Calculated properties

compound  system  method  remark  infrared band strength per cell, summed over the two in-plane axes [km/mol]
a-InGaZnO₄ (6.9 OH/nm²)  band of the O-H stretch of OH bonded to two Zn (the lower in wavenumber of 2 such; one mode per cell), 1.2 nm² cell  PBEsol  not checked against measurements; one small patch, and a learned potential made the glass; rough, from few k-points  89